Crystal, Case, Theory, Remark, Thermochemical threshold energy at 0 K [eV]
reaction PHBr(g) + e⁻ → PH⁺(g) + Br(g) + 2e⁻, -, CCSD(T)//ωB97X-D3(BJ), not checked against measurements, 12.76
the gas-phase dissociative electron attachment e⁻ + SiHMeCl → SiHCl + CH3⁻, -, ωB97M-V//ωB97X-D3(BJ), not checked against measurements, 2.29
dissociative ionization of gaseous FCO into CF + O⁺ + 2 e⁻ by electron impact, -, ωB97M-V//ωB97X-D3(BJ), not checked against measurements, 20.64
I⁻ production by DEA to gas-phase NiI2 with NiI as the neutral fragment, -, r²SCAN-D4//ωB97X-D3(BJ), not checked against measurements, 0.01
gas-phase dissociative ionization e⁻ + SiCpH2 → SiH2⁺ + Cp + 2 e⁻, -, CCSD(T)//ωB97X-D3(BJ), not checked against measurements, 11.15
gas-phase dissociative electron attachment e⁻ + Nb(NtBu)(NEt2)3 → Nb(NtBu)(NEt2)2⁻ + NEt2, -, B2GP-PLYP-D3(BJ)//ωB97X-D3(BJ), not checked against measurements, 3.35
Cl⁻ production by DEA to gas-phase MoCl2(CO)3 with MoCl(CO)3 as the neutral fragment, -, PBE0-D3(BJ)//ωB97X-D3(BJ), not checked against measurements; a ground state's spin is unsure, -0.48
gas-phase dissociative ionization e⁻ + Me2CO → CH3CO + CH3⁺ + 2 e⁻, parent molecule: acetone, r²SCAN-D4//ωB97X-D3(BJ), -, 13.45
dissociative electron capture by CHF2CF2CH2F in the gas phase giving CH2FCF2 + CHF2⁻, "parent molecule: 1,1,2,2,3-pentafluoropropane", B2GP-PLYP-D3(BJ)//ωB97X-D3(BJ), not checked against measurements, 3.23
gas-phase dissociative ionization e⁻ + SiEtCl2 → SiCl2⁺ + C2H5 + 2 e⁻, -, PBE0-D3(BJ)//ωB97X-D3(BJ), not checked against measurements, 11.46
the gas-phase dissociative ionization e⁻ + AsH2(NH2) → AsH(NH2) + H⁺ + 2 e⁻, -, CCSD(T)//ωB97X-D3(BJ), not checked against measurements, 16.50
gas-phase ion-pair formation e⁻ + In(EtCp)Me2 → InMe2⁺ + EtCp⁻ + e⁻, -, B2GP-PLYP-D3(BJ)//ωB97X-D3(BJ), not checked against measurements, 6.73
gas-phase dissociative ionization e⁻ + GeMe3(OiPr) → GeMe2(OiPr) + CH3⁺ + 2 e⁻, -, B2GP-PLYP-D3(BJ)//ωB97X-D3(BJ), not checked against measurements, 13.14
"dissociative (e,2e) reaction of gas-phase PO yielding P⁺ and atomic O", -, ωB97M-V//ωB97X-D3(BJ), not checked against measurements, 16.48
gas-phase ion-pair formation e⁻ + BCl(NEtMe) → BCl⁻ + NEtMe⁺ (rearranged) + e⁻, -, PBE0-D3(BJ)//ωB97X-D3(BJ), not checked against measurements, 9.02
the gas-phase ion-pair formation e⁻ + PN → P⁻ + N⁺ + e⁻, parent molecule: phosphorus mononitride, r²SCAN-D4//ωB97X-D3(BJ), not checked against measurements, 19.92
MoCl2(CO)⁻ + CO channel of dissociative attachment to MoCl2(CO)2 in the gas phase, -, r²SCAN-D4//ωB97X-D3(BJ), not checked against measurements, -0.37
electron-impact ion-pair formation from gas-phase In(SH)3 yielding In(SH)2⁺ and SH⁻, -, PBE0-D3(BJ)//ωB97X-D3(BJ), not checked against measurements, 7.99
the gas-phase dissociative electron attachment e⁻ + GaH3(PMe3) → GaH3⁻ + PMe3, -, CCSD(T)//ωB97X-D3(BJ), not checked against measurements, 0.71
gas-phase dissociative electron attachment e⁻ + GeMe3Et → GeMe2Et + CH3⁻, -, r²SCAN-D4//ωB97X-D3(BJ), not checked against measurements, 3.29
the gas-phase dissociative ionization e⁻ + WSF3 → WF3 + S⁺ + 2 e⁻, -, CCSD(T)//ωB97X-D3(BJ), not checked against measurements; a large triples correction; a ground state's spin is unsure, 15.16
"Cl⁻ formation from gaseous MoH2Cl3 by electron-induced ion-pair dissociation, leaving a rearranged MoH2Cl2⁺ fragment", -, r²SCAN-D4//ωB97X-D3(BJ), not checked against measurements; a ground state's spin is unsure, 8.59
gas-phase dissociative electron attachment e⁻ + SiMe2(NEt2) → SiMe2⁻ + NEt2, -, PBE0-D3(BJ)//ωB97X-D3(BJ), not checked against measurements, 2.38
gas-phase dissociative ionization e⁻ + ZrCpH → ZrH + Cp⁺ + 2 e⁻, -, CCSD(T)//ωB97X-D3(BJ), not checked against measurements; a ground state's spin is unsure, 13.34
gas-phase ion-pair formation e⁻ + Ir(Me-amd)(CO)2 → Ir(CO)2⁻ + Me-amd⁺ (rearranged) + e⁻, "Me-amd: N,N'-dimethylacetamidinato", PBE0-D3(BJ)//ωB97X-D3(BJ), not checked against measurements, 10.48
gas-phase dissociative ionization e⁻ + WCl5(NCMe) → WCl5⁺ + MeCN + 2 e⁻, NCMe: acetonitrile, ωB97M-V//ωB97X-D3(BJ), not checked against measurements, 9.63
gas-phase dissociative ionization e⁻ + TiF4(OMe2) → TiF4⁺ + Me2O + 2 e⁻, -, B2GP-PLYP-D3(BJ)//ωB97X-D3(BJ), not checked against measurements, 15.08
gas-phase dissociative electron attachment e⁻ + MoO(OMe)2 → Mo(OMe)2 + O⁻, -, B2GP-PLYP-D3(BJ)//ωB97X-D3(BJ), not checked against measurements; a ground state's spin is unsure, 5.63
H⁻ production by DEA to gas-phase BH(PH3) with B(PH3) as the neutral fragment, -, ωB97M-V//ωB97X-D3(BJ), not checked against measurements; a ground state's spin is unsure, 3.12
Br⁻ production by DEA to gas-phase HfOBr2 with HfOBr as the neutral fragment, -, CCSD(T)//ωB97X-D3(BJ), not checked against measurements, 1.06
Cl⁻ production by DEA to gas-phase GeCl2(NH2) with GeCl(NH2) as the neutral fragment, -, CCSD(T)//ωB97X-D3(BJ), not checked against measurements, -1.66
electron-induced dipolar dissociation of gaseous GeH2(PH3) into H⁻ and GeH(PH3)⁺, -, r²SCAN-D4//ωB97X-D3(BJ), not checked against measurements, 9.13